When the copper cobalt rhodium fluoride CuCoRhF6 in P312 is calculated with DFT (r2SCAN) (remark: doubtful: the run may have ended in a false, metastable or unconverged electronic or spin state), the density is 5.308 g/cm^3, the mean NN distance is 2.039 Å, the cell parameter a is 5.244 Å, the c-axis length is 4.458 Å and the ⟨d⟩ from the Cu site to its 6 NNs is 2.119 Å.